- gas-phase dissociative electron attachment e⁻ + Se(NEtMe)(OH) → Se(NEtMe)⁻ + OH: ωB97M-V//ωB97X-D3(BJ) (remark: not checked against measurements) thermodynamic threshold energy at 0 K 1.13 eV
- H interstitial in amorphous Ga-Zn-O (Ga:Zn = 5:1), total charge +1, hydroxyl O with neighbours Ga (1.90 Å) and Zn (1.97 Å), 1.47 Å between H and the next O: r²SCAN (remark: a learned potential made the glass; this method's wavenumbers just missed their lab check) ω(O-H), harmonic stretch 2449 1/cm, oxygen–hydrogen bond length 1.033 Å, Q$_B$(H) 0.64 e
- Ti_Si substitutional defect at the (110) twin boundary in MnP-type NiSi, replacing Si at the most compressed boundary site, coverage of one solute atom per 0.68 nm²: r²SCAN (remark: not checked against measurements) solute binding energy relative to a substitutional site in bulk NiSi, negative if bound -0.95 eV
- Cu4 cluster on Pt(111), lowest-energy structure found, unreacted with the surface: RPBE (remark: the same calculation in r2SCAN+rVV10 missed its lab check) island binding energy per atom with respect to well-separated adatoms (> 0 if bound) 0.12 eV, E$_{detach}$ (one atom to an isolated adatom) 0.18 eV, formation energy per atom relative to the bulk metal 0.13 eV, per-atom atomisation energy of the adsorbed cluster into gas-phase atoms, leaving the clean slab 2.91 eV, E_2 + E_2 − E$_N$ (adsorbed clusters, N the total number of atoms) 0.39 eV
- amorphous In-Zn oxide (In:Zn = 2:1), Zn atom (neighbours O at 1.90, 1.94, 1.95 and 2.07 Å; nearest metal In at 2.97 Å; 4.34 Å from the defect) at interstitial H (charge 0; as H on metal; nearest metals Zn at 1.7 Å, In at 2.1 Å, Zn at 3.0 Å, Zn at 3.3 Å and In at 3.4 Å): LAK on r²SCAN geometries (remark: a learned potential made the glass; the structure isn't a minimum in HSE06; this form is never the stable one in HSE06) integrated s spin density within the atom's PAW sphere 0.000 electrons, p component of the local spin magnetization in the PAW sphere 0.008 electrons, d-projected spin population within the atomic PAW sphere 0.017 electrons
- bare tetragonal SrTiO3(001), TiO2-ended: PBEsol ΔSCF on r²SCAN+rVV10 geometries (remark: its lab check passed, but had no case like this; the real surface's full reconstruction is left out) BE(O 1s) relative to E$_{vac}$ for interior atoms ~4 Å beneath the surface (single-line experimental calibration) 534.33 eV
- isolated neutral Ar–Mo atom pair, state: lowest found, energy reference: free atoms: scalar-relativistic ωB97M-V (remark: not checked against measurements) two-body interaction energy at 2 Å separation 2.900 eV, two-body interaction energy at 2.2 Å separation 1.641 eV, two-body interaction energy at 2.4 Å separation 0.860 eV, two-body interaction energy at 2.6 Å separation 0.476 eV, two-body interaction energy at 2.8 Å separation 0.280 eV, two-body interaction energy at 3 Å separation 0.175 eV
- In$_2$O$_3$ in the amorphous state, O atom (bonded to 4 In at 2.08 to 2.37 Å), pristine, quenched model 2: r²SCAN (remark: such values missed their lab check; a learned potential made the glass) ¹⁷O NMR quadrupolar coupling parameter C_Q -2.77 MHz, η (EFG) 0.53
- In-Zn-O in the amorphous phase (In:Zn at. ratio 1:1), In atom (bonded to 6 O at 2.15 to 2.39 Å), pristine, quenched model 1: LAK on r²SCAN geometries (remark: such values missed their lab check, which had only other elements; a learned potential made the glass) nuclear quadrupole interaction constant C_Q(¹¹⁵In) 145 MHz
- InAs (space group F-43m), Ti on In's site at the intrinsic stacking fault on (111), charge +1, relative to its site in the bulk on the polar fault's lower-energy side: HSE06 on r²SCAN geometries (VASP) (remark: not checked against measurements; uncertain by about 0.005 eV from the potential step across the fault) site energy ΔE in a hexagonal (h) stacking environment, 0.4 Å from the centre of the planar defect towards the cation-terminated face -0.049 eV, site energy at 3.1 Å from the fault center toward the anion face (hexagonal stacking) -0.029 eV
- zinc-blende SiGe, nitrogen-for-silicon substitution (N$_\text{Si}$), atomically ordered alloy, net magnetization 0 μB/cell (q = +1), 1 μB/cell (q = 0): HISS (remark: from an extrapolated curve; such barriers missed their lab check, and real ones can be far lower) classical electron trapping barrier from configuration-coordinate potential energy curves, defect charge +1 before capture 1.81 eV
- O vacancy in amorphous In–Zn–O with a cation ratio In:Zn of 5:1: HISS (remark: a learned potential made the glass; leaves out levels buried in the valence band; some of its traps are shallow in r2SCAN, and may ionise in a larger cell) site-to-site spread (SD) of the occupied defect Kohn-Sham eigenvalue, charge state 0 0.48 eV
- MFM capacitor at V = 0 (film: Pca21 Hf$_{0.5}$Zr$_{0.5}$O$_2$ (001), both electrodes: TaN (111) with Ta termination), 4 cation planes thick, ordered alloy, rock-salt TaN strained to fit the film, abrupt single-domain model, polarization counted from cubic fluorite, planes counted from the interface that the polarization points away from: r²SCAN+rVV10 (remark: not checked against measurements; an electrode reconstructed) mean net Bader charge on the cations of cation layer 1 2.36 e, mean net Bader charge on the cations of cation layer 2 2.66 e, mean net Bader charge on the cations of cation layer 3 2.66 e, mean net Bader charge on the cations of cation layer 4 2.12 e
- otherwise H-passivated Si(001)-2×1 surface, reaction SiH2Cl2(g) → SiH2Cl* + Cl* (dissociative adsorption) at the two atoms of one dimer (bare Si and bare Si), 2.36 nm² supercell: r²SCAN+rVV10 (remark: not checked against measurements) E$_{ads}$ of the unreacted molecule (negative = bound) -0.39 eV, E(product) − E(separated reactants) -2.42 eV
- β-Si$_3$N$_4$ (0001) with surface densities of 6.0 nm⁻² for NH$_2$ and 6.0 nm⁻² for NH, surface N atom (bonded to 2 Si, and to Hf of the adsorbate; 1.5 Å below the adsorbate-free surface's top heavy atom) beside the adsorbed product of the step N-H* + HfBr4 → N-HfBr3* + HBr, at a coverage of 0.67/nm²: r²SCAN on r²SCAN+rVV10 geometries (remark: the product may have lower forms) net Bader charge of the nitrogen atom in the ground state -2.11 e, QTAIM charge of N in the presence of the core hole, including the hole's charge -1.61 e
- SiH$_2$SiH$_2$(ads) on Mo$_3$Si(110) with Si termination: RPBE//rev-vdW-DF2 (remark: the same calculation in rev-vdW-DF2 missed its lab check) formation energy relative to SiH$_4$(g) and H$_2$(g) -1.08 eV
- Al-doped tetragonal (P42/nmc) Hf$_{0.5}$Zr$_{0.5}$O$_2$ with Al on 6.25% of cation sites and compensating vacancies on 1.56% of O sites, fully relaxed Hf$_{15}$Zr$_{15}$Al$_2$O$_{63}$ supercell, one special quasi-random structure: r²SCAN (remark: not checked against measurements; the tetragonal cell is distorted, and is tetragonal only on average; the atoms moved further after the cell was relaxed, which leaves some stress) shortest pseudocubic lattice parameter 5.060 Å, length of the middle pseudocubic axis 5.065 Å, max(a$_{pc}$, b$_{pc}$, c$_{pc}$) 5.207 Å
- Ga-Zn-O in the amorphous phase (Ga:Zn at. ratio 1:2), Zn atom (bonded to 4 O at 1.90 to 2.09 Å), pristine, quenched model 2: LAK on r²SCAN geometries (remark: such values missed their lab check; a learned potential made the glass) ⁶⁷Zn quadrupole coupling C_Q (eQV_zz/h) 22.7 MHz
- CuAl2 (space group I4/mcm), N migration by the interstitial mechanism: PBEsol on rescaled r²SCAN geometries (remark: not checked against measurements) E$_m$ along [001] (no ZPE) 1.56 eV, E$_m$ along [001] (incl. r2SCAN ZPE) 1.52 eV
- zinc-blende SiC, gallium-for-carbon substitution (Ga$_\text{C}$): DD-RSH-CAM (remark: this method missed its lab check on levels) zero-phonon line (ZPL) for hole capture at q = -1 1.84 eV, lattice reorganization energy λ (h⁺ capture, initial q = -1) 0.37 eV, average phonon energy ⟨ħω⟩ for hole trapping at a defect of charge -1 79 meV, lower bound on the Huang–Rhys factor S for hole capture in charge state -1 4.6, classical barrier ΔE$_b$ for non-radiative hole capture in the -1 charge state 1.48 eV, peak photon energy emitted if hole capture by the -1 charge state is radiative 1.47 eV
- surface reaction TiI4* → TiI3* + I* on the Al-terminated γ-TiAl(110) surface: RPBE//rev-vdW-DF2 (remark: this method puts whole depositions too far uphill; may include the slab's own magnetism; an adsorbed state has a lower form, perhaps behind a barrier) ΔE$_r$ (each adsorbed species calculated separately) -1.08 eV
- amorphous Al$_2$O$_3$ surface with an OH density of 7.2 nm⁻², reaction [C6H5N]H* + Mo(NtBu)2(NMe2)2 → [C6H5N]Mo(NtBu)2(NMe2)* + HNMe2 (Mo(NtBu)2(NMe2)2 = bis(tert-butylimido)bis(dimethylamido)molybdenum) at a full inhibitor layer of aniline (bound by aniline + OH* → C6H6N* + H2O; 4.5 per nm²), less one molecule per cell,, 10 Pa gas pressure, 1.11 nm² cell: transition-state theory on HSE06-D3(BJ)//r²SCAN+rVV10 (remark: not checked against measurements; crowded by its periodic images; one patch of a glass that a learned potential made; the slab has a lower form; with estimated vibrations) Arrhenius activation energy of the reaction from the adsorbed state at 250 °C 2.78 eV, log10 of the forward rate constant from the adsorbed state (s⁻¹) at 250 °C -16.6
- amorphous 2:1:1 indium-gallium-zinc oxide, H atom (neighbours Zn at 1.68 Å (which has 3 O), Zn at 1.69 Å (3 O); nearest O at 2.56 and 2.65 Å) at interstitial H (charge -1; as H on metal; nearest metals Zn at 1.7 Å, Zn at 1.7 Å, In at 2.5 Å, Ga at 3.0 Å and Zn at 3.2 Å): HSE06 on r²SCAN geometries (remark: such values missed their lab check, which had only other elements; a learned potential made the glass; usually not the lowest form at this charge) quadrupolar coupling C_Q(²H) 0.076 MHz, η (EFG) 0.24
- In-Ga-O in the amorphous phase (In:Ga at. ratio 1:1), O atom (bonded to 1 In and 2 Ga; 2.78 Å from the defect) at an O vacancy holding two H (charge 0; as two H on metals; the missing O was bonded to 2 In and 1 Ga; nearest metals Ga at 1.9 Å, In at 2.1 Å, In at 2.2 Å, Ga at 3.6 Å and In at 3.7 Å): r²SCAN (remark: such values missed their lab check; a learned potential made the glass) ¹⁷O NMR quadrupolar coupling parameter C_Q 5.12 MHz, η (EFG) 0.23